Simulation summary

r²SCAN gives an O atom (bonded to 3 Ga; 3.14 Å from the defect) at an O vacancy holding one H (charge -1; as H on metal; the missing O was bonded to 1 In, 1 Ga and 1 Zn; nearest metals Ga at 1.7 Å, In at 2.0 Å, Zn at 2.2 Å, Ga at 3.2 Å and Ga at 3.7 Å) in amorphous oxide with a metal composition of In:Ga:Zn = 1:4:1 (remark: such values missed their lab check; a learned potential made the glass; metals trap two of the electrons, and in HSE06 such forms are almost never as stable as charge +1) a ¹⁷O QCC (C_Q) of 4.36 MHz and a quadrupolar asymmetry of 0.52. LAK on r2SCAN geometries predicts that an O atom (bonded to 1 Ga and 3 Zn; 3.74 Å from the defect) at interstitial H (charge -1; as a hydroxyl; nearest metals Zn at 2.4 Å, Zn at 2.5 Å, Ga at 2.6 Å, Ga at 2.7 Å and Zn at 2.7 Å) in non-crystalline Ga-Zn oxide of metal composition Ga:Zn = 1:1 (remark: such values missed their lab check; a learned potential made the glass; metals trap two of the electrons; includes a lasting rearrangement of the glass; the sign means little, as η is near 1) has a ¹⁷O QCC (C_Q) of -2.35 MHz. r²SCAN predicts that an O atom (bonded to 2 Ga and 1 Zn at 1.85 to 2.19 Å) in amorphous oxide with a metal composition of In:Ga:Zn = 1:3:2 (non-defective cell, melt-quench realization 8) (remark: such values missed their lab check; a learned potential made the glass) has a ¹⁷O QCC (C_Q) of -3.30 MHz and a quadrupolar asymmetry of 0.88. LAK on r2SCAN geometries gives an O atom (bonded to 4 In; 3.48 Å from the defect) at interstitial H (charge -1; as a hydroxyl; nearest metals Zn at 2.6 Å, In at 2.7 Å, Ga at 3.4 Å, Ga at 3.5 Å and Zn at 3.6 Å) in amorphous InGaZnO4 of low density (5.24 g/cm³) (remark: such values missed their lab check; a learned potential made the glass; metals trap two of the electrons, and in HSE06 such forms are almost never as stable as charge +1; includes a lasting rearrangement of the glass) a ¹⁷O QCC (C_Q) of 2.05 MHz. HSE06 on r2SCAN geometries gives an O atom (bonded to 2 Ga and 1 Zn; 3.83 Å from the defect) at interstitial H (charge -1; as a hydroxyl; nearest metals Ga at 2.4 Å, Ga at 2.4 Å, Ga at 2.7 Å, Zn at 2.8 Å and Ga at 3.1 Å) in non-crystalline Ga-Zn oxide of metal composition Ga:Zn = 2:1 (remark: such values missed their lab check; a learned potential made the glass; metals trap two of the electrons; includes a lasting rearrangement of the glass) a ¹⁷O QCC (C_Q) of 4.86 MHz. r²SCAN predicts that an O atom (bonded to 1 In, 1 Ga and 2 Zn; 3.24 Å from the defect) at an O vacancy (charge 0; the missing O was bonded to 1 In, 2 Ga and 1 Zn; nearest metals In at 1.6 Å, Ga at 1.7 Å, Ga at 2.3 Å, Zn at 2.8 Å and Ga at 3.4 Å) in amorphous oxide with a metal composition of In:Ga:Zn = 2:3:1 (remark: such values missed their lab check; a learned potential made the glass) has a ¹⁷O QCC (C_Q) of -0.95 MHz and a quadrupolar asymmetry of 0.57. HSE06 on r2SCAN geometries predicts that an O atom (bonded to 4 Zn at 1.92 to 2.19 Å) in non-crystalline In-Zn oxide of metal composition In:Zn = 1:3 (non-defective cell, melt-quench realization 6) (remark: such values missed their lab check; a learned potential made the glass) has a ¹⁷O QCC (C_Q) of 3.76 MHz. HSE06 on r2SCAN geometries gives an O atom (bonded to 2 In and 1 Ga; 3.22 Å from the defect) at interstitial H (charge +1; as a hydroxyl; nearest metals In at 2.4 Å, In at 2.6 Å, In at 2.6 Å, In at 2.8 Å and In at 2.9 Å) in amorphous In-Ga oxide (In:Ga = 3:1) (remark: such values missed their lab check; a learned potential made the glass) a ¹⁷O QCC (C_Q) of 5.12 MHz. LAK on r2SCAN geometries gives an O atom (bonded to 3 Ga; 3.49 Å from the defect) at interstitial H (charge -1; as H on metal; nearest metals Ga at 1.5 Å, Ga at 2.6 Å, Ga at 3.4 Å, Ga at 3.4 Å and Ga at 3.5 Å) in amorphous Ga2O3 (remark: such values missed their lab check; a learned potential made the glass; usually not the lowest form at this charge) a ¹⁷O QCC (C_Q) of 5.14 MHz. HSE06 on r2SCAN geometries predicts that an O atom (bonded to 1 In, 1 Ga and 1 Zn; to 2 In, 1 Ga and 1 Zn without the defect; 2.58 Å from the defect) at an O vacancy (charge +2; the missing O was bonded to 1 Ga and 3 Zn; nearest metals Zn at 2.1 Å, Zn at 2.3 Å, Ga at 2.9 Å, Zn at 2.9 Å and Zn at 3.4 Å) in amorphous oxide with a metal composition of In:Ga:Zn = 1:1:2 (remark: such values missed their lab check; a learned potential made the glass) has a ¹⁷O QCC (C_Q) of 3.89 MHz. HSE06 on r2SCAN geometries gives an O atom (bonded to 2 In, 1 Ga and 1 Zn; 2.73 Å from the defect) at an O vacancy with one H 3.6 Å away (charge -1; as H on metal; the missing O was bonded to 2 In and 1 Zn; the metals nearest to the vacant site are In at 1.6 Å, In at 2.1 Å, In at 2.2 Å, Zn at 2.6 Å and Zn at 3.1 Å) in amorphous oxide with a metal composition of In:Ga:Zn = 3:1:1 (remark: such values missed their lab check; a learned potential made the glass; it may ionize in a larger cell; metals trap two of the electrons, and in HSE06 such forms are almost never as stable as charge +1) a ¹⁷O QCC (C_Q) of -2.28 MHz. r²SCAN gives an O atom (bonded to 2 In and 1 Ga; 2.82 Å from the defect) at an O vacancy holding one H (charge +1; as H on metal; the missing O was bonded to 2 In and 2 Ga; nearest metals Ga at 1.8 Å, Ga at 2.1 Å, In at 2.5 Å, In at 2.6 Å and In at 3.6 Å) in amorphous oxide with a metal composition of In:Ga:Zn = 3:2:1 (remark: such values missed their lab check; a learned potential made the glass) a ¹⁷O QCC (C_Q) of 6.14 MHz and a quadrupolar asymmetry of 0.24. HSE06 on r2SCAN geometries gives an O atom (bonded to 2 Ga and 1 Zn at 1.86 to 1.97 Å) in non-crystalline Ga-Zn oxide of metal composition Ga:Zn = 1:2 (non-defective cell, melt-quench realization 5) (remark: such values missed their lab check; a learned potential made the glass) a ¹⁷O QCC (C_Q) of 4.91 MHz. HSE06 on r2SCAN geometries gives an O atom (bonded to 1 In and 2 Ga; 3.15 Å from the defect) at interstitial H (charge +1; as a hydroxyl; nearest metals Ga at 2.4 Å, Ga at 2.5 Å, In at 2.5 Å, Ga at 2.6 Å and In at 2.8 Å) in amorphous In-Ga oxide (In:Ga = 1:2) (remark: such values missed their lab check; a learned potential made the glass) a ¹⁷O QCC (C_Q) of 5.93 MHz. LAK on r2SCAN geometries gives an O atom (bonded to 1 In and 2 Ga; 2.94 Å from the defect) at an O vacancy (charge +2; the missing O was bonded to 3 Ga; nearest metals Ga at 1.6 Å, Ga at 2.4 Å, Ga at 3.1 Å, In at 3.3 Å and Ga at 3.6 Å) in amorphous In-Ga oxide (In:Ga = 1:5) (remark: such values missed their lab check; a learned potential made the glass; includes a lasting rearrangement of the glass) a ¹⁷O QCC (C_Q) of 5.85 MHz. LAK on r2SCAN geometries predicts that an O atom (bonded to 1 In and 3 Zn; 3.90 Å from the defect) at interstitial H (charge +1; as a hydroxyl; nearest metals In at 2.5 Å, In at 2.5 Å, In at 2.6 Å, In at 2.7 Å and In at 3.5 Å) in non-crystalline In-Zn oxide of metal composition In:Zn = 1:2 (remark: such values missed their lab check; a learned potential made the glass; includes a lasting rearrangement of the glass) has a ¹⁷O QCC (C_Q) of 2.22 MHz. HSE06 on r2SCAN geometries predicts that an O atom (bonded to 4 In; 3.53 Å from the defect) at interstitial H (charge +1; as a hydroxyl; nearest metals In at 2.4 Å, In at 2.6 Å, In at 2.7 Å, Ga at 2.8 Å and Ga at 2.8 Å) in amorphous oxide with a metal composition of In:Ga:Zn = 4:1:1 (remark: such values missed their lab check; a learned potential made the glass; includes a lasting rearrangement of the glass) has a ¹⁷O QCC (C_Q) of -2.44 MHz. HSE06 on r2SCAN geometries gives an O atom (bonded to 4 In; 3.32 Å from the defect) at an O vacancy (charge 0; the missing O was bonded to 1 In and 2 Ga; nearest metals Ga at 1.7 Å, Ga at 2.0 Å, In at 2.4 Å, In at 2.9 Å and Ga at 3.7 Å) in non-crystalline In-Ga oxide of metal composition In:Ga = 2:1 (remark: such values missed their lab check; a learned potential made the glass; it may ionize in a larger cell; the sign means little, as η is near 1) a ¹⁷O QCC (C_Q) of -2.32 MHz. HSE06 on r2SCAN geometries predicts that an O atom (bonded to 3 In and 1 Zn at 2.18 to 2.28 Å) in non-crystalline In-Zn oxide of metal composition In:Zn = 2:1 (non-defective cell, melt-quench realization 5) (remark: such values missed their lab check; a learned potential made the glass) has a ¹⁷O QCC (C_Q) of 2.85 MHz. HSE06 on r2SCAN geometries gives an O atom (bonded to 4 In; to 4 In and 1 Zn without the defect; 3.78 Å from the defect) at an O vacancy holding two H (charge +2; as one H on metal and a hydroxyl; the missing O was bonded to 1 In and 2 Zn; nearest metals Zn at 1.9 Å, Zn at 2.0 Å, In at 2.1 Å, In at 3.3 Å and Ga at 3.4 Å) in amorphous oxide with a metal composition of In:Ga:Zn = 3:1:2 (remark: such values missed their lab check; a learned potential made the glass) a ¹⁷O QCC (C_Q) of -2.48 MHz. LAK on r2SCAN geometries gives an O atom (bonded to 4 Zn; 3.66 Å from the defect) at an O vacancy (charge +2; the missing O was bonded to 1 Ga and 2 Zn; nearest metals Zn at 2.0 Å, Zn at 2.7 Å, Ga at 2.7 Å, Zn at 2.8 Å and Zn at 3.0 Å) in non-crystalline Ga-Zn oxide of metal composition Ga:Zn = 1:5 (remark: such values missed their lab check; a learned potential made the glass; includes a lasting rearrangement of the glass) a ¹⁷O QCC (C_Q) of -1.33 MHz. r²SCAN gives an O atom (bonded to 3 Ga at 1.80 to 1.95 Å) in non-crystalline Ga-Zn oxide of metal composition Ga:Zn = 5:1 (non-defective cell, melt-quench realization 7) (remark: such values missed their lab check; a learned potential made the glass) a ¹⁷O QCC (C_Q) of 5.23 MHz and a quadrupolar asymmetry of 0.17. HSE06 on r2SCAN geometries gives an O atom (bonded to 4 In at 2.06 to 2.45 Å) in amorphous In-Zn oxide (In:Zn = 5:1) (defect-free, quenched sample 3) (remark: such values missed their lab check; a learned potential made the glass) a ¹⁷O QCC (C_Q) of 2.49 MHz. r²SCAN predicts that an O atom (bonded to 1 In, 1 Ga and 1 Zn; 3.08 Å from the defect) at an O vacancy (charge 0; the missing O was bonded to 1 In, 1 Ga and 1 Zn; nearest metals Ga at 1.7 Å, Zn at 1.7 Å, In at 2.2 Å, In at 3.0 Å and Zn at 3.3 Å) in amorphous oxide with a metal composition of In:Ga:Zn = 2:1:3 (remark: such values missed their lab check; a learned potential made the glass; the sign means little, as η is near 1) has a ¹⁷O QCC (C_Q) of 5.44 MHz and a quadrupolar asymmetry of 0.93. LAK on r2SCAN geometries predicts that an O atom (bonded to 2 In and 2 Zn; 2.71 Å from the defect) at an O vacancy holding two H (charge +2; as one H on metal and a hydroxyl; the missing O was bonded to 2 In, 1 Ga and 1 Zn; nearest metals In at 2.2 Å, Zn at 2.2 Å, In at 2.3 Å, Ga at 2.3 Å and In at 3.4 Å) in amorphous oxide with a metal composition of In:Ga:Zn = 5:1:3 (remark: such values missed their lab check; a learned potential made the glass) has a ¹⁷O QCC (C_Q) of -2.30 MHz. HSE06 on r2SCAN geometries gives an O atom (bonded to 2 Ga and 1 Zn; 3.81 Å from the defect) at an O vacancy holding one H (charge +1; as H on metal; the missing O was bonded to 2 In and 1 Zn; nearest metals In at 2.1 Å, Zn at 2.5 Å, Zn at 2.6 Å, In at 2.7 Å and Zn at 3.2 Å) in amorphous oxide with a metal composition of In:Ga:Zn = 2:1:2 (remark: such values missed their lab check; a learned potential made the glass; the sign means little, as η is near 1) a ¹⁷O QCC (C_Q) of 5.20 MHz. r²SCAN gives an O atom (bonded to 2 In and 2 Zn; 2.79 Å from the defect) at an O vacancy holding one H (charge -1; as H on metal; the missing O was bonded to 1 In and 2 Zn; nearest metals Zn at 1.8 Å, In at 2.4 Å, Zn at 2.4 Å, In at 3.4 Å and Zn at 3.7 Å) in non-crystalline In-Zn oxide of metal composition In:Zn = 1:1 (remark: such values missed their lab check; a learned potential made the glass; it may ionize in a larger cell; metals trap two of the electrons, and in HSE06 such forms are almost never as stable as charge +1) a ¹⁷O QCC (C_Q) of -3.61 MHz and a quadrupolar asymmetry of 0.39. LAK on r2SCAN geometries gives an O atom (bonded to 4 In; 3.91 Å from the defect) at an O vacancy (charge +2; the missing O was bonded to 2 In and 1 Zn; nearest metals Zn at 1.7 Å, In at 2.5 Å, In at 2.6 Å, In at 3.4 Å and In at 3.5 Å) in amorphous oxide with a metal composition of In:Ga:Zn = 10:1:1 (remark: such values missed their lab check; a learned potential made the glass; the sign means little, as η is near 1) a ¹⁷O QCC (C_Q) of 2.02 MHz. r²SCAN predicts that an O atom (bonded to 3 In and 1 Ga at 1.92 to 2.38 Å) in amorphous oxide with a metal composition of In:Ga:Zn = 1:2:1 (non-defective cell, melt-quench realization 8) (remark: such values missed their lab check; a learned potential made the glass) has a ¹⁷O QCC (C_Q) of 1.55 MHz and a quadrupolar asymmetry of 0.64. LAK on r2SCAN geometries predicts that an O atom (bonded to 2 In and 1 Ga; 2.90 Å from the defect) at an O vacancy holding one H (charge -1; as H on metal; the missing O was bonded to 3 In and 1 Ga; nearest metals Ga at 1.7 Å, In at 2.0 Å, In at 2.4 Å, In at 2.7 Å and In at 2.9 Å) in non-crystalline In-Ga oxide of metal composition In:Ga = 1:1 (remark: such values missed their lab check; a learned potential made the glass; the structure isn't a minimum in HSE06; it may ionize in a larger cell; metals trap two of the electrons, and in HSE06 such forms are almost never as stable as charge +1) has a ¹⁷O QCC (C_Q) of 4.68 MHz. r²SCAN gives an O atom (bonded to 3 In and 1 Zn; 3.82 Å from the defect) at an O vacancy (charge 0; the missing O was bonded to 3 In; nearest metals In at 1.5 Å, In at 2.2 Å, In at 2.6 Å, In at 3.5 Å and Zn at 3.5 Å) in amorphous In-Ga-Zn oxide (In:Ga:Zn = 5:1:6) (remark: such values missed their lab check; a learned potential made the glass; includes a lasting rearrangement of the glass) a ¹⁷O QCC (C_Q) of 3.16 MHz and a quadrupolar asymmetry of 0.78. LAK on r2SCAN geometries gives an O atom (bonded to 1 In, 1 Ga and 1 Zn; 3.52 Å from the defect) at interstitial H (charge -1; as H on metal; nearest metals Zn at 1.7 Å, Ga at 1.9 Å, Ga at 2.8 Å, In at 2.8 Å and Zn at 2.9 Å) in amorphous oxide with a metal composition of In:Ga:Zn = 1:3:6 (remark: such values missed their lab check; a learned potential made the glass; usually not the lowest form at this charge) a ¹⁷O QCC (C_Q) of 4.26 MHz.